Calculated properties

PBEsol run on PtNi2Si3 (R3m, #160), (11-20) surface, 5.6 Å thick layer (remark: doubtful: the cells may differ in a second way, such as a distortion that only some of them made, so their differences needn't come from the stated change) finished: work function = 4.95 eV
r2SCAN run on FePd2Ni5 (I4/mmm, #139), (100) surface, 3.6 Å thick layer finished: work function = 4.86 eV
PBEsol run on BaAuSn (P63/mmc, #194), (11-20) surface, 7.0 Å thick layer finished: work function = 3.46 eV
HSE06 run on Sc2Zn2Sn (P4/mbm, #127), (100) surface, 6.8 Å thick layer finished: work function = 3.46 eV
r2SCAN run on Nb5Mo (Cmmm), (010) surface, 13.7 Å film finished: work function = 4.57 eV
r²SCAN+SOC run on TiNbGe (P-62m), (10-10) surface, 5.9 Å film finished: work function = 3.99 eV
PBEsol run on RuRhPtAl3 (Amm2, #38), (010) surface, 6.2 Å thick layer finished: work function = 4.90 eV
PBEsol run on MnCo3B2 (Fmm2, #42), (110) surface, 3.6 Å thick layer finished: work function = 4.44 eV
LDA run on Ti2Ge (P-62m, #189), (10-10) surface, 11.9 Å thick layer finished: work function = 3.66 eV
PBEsol run on W2Cr (I4/mmm, #139), (110) surface, 10.8 Å thick layer finished: work function = 4.87 eV
vdW-DF-cx run on Rh2Co3Ni (P3m1, #156), (11-20) surface, 7.7 Å thick layer finished: work function = 4.27 eV
PBEsol run on La6RuTe5 (C2/m, #12), (100) surface, 11.0 Å thick layer finished: work function = 2.83 eV